{"compound": "cubic Laves phase yttrium dialuminide", "method": "DFT-PBEsol", "near-Fermi-level density of states (DOS, window half-width ≈ 0.4 eV) [states/eV per atom]": 0.524}
{"compound": "rammelsbergite (NiAs2)", "space_group": "Pnnm", "system": "Co substituting for Ni, 1 in 8", "method": "DFT-r2SCAN", "near-Fermi-level density of states (DOS, window half-width ≈ 0.4 eV) [states/eV per atom]": 0.316}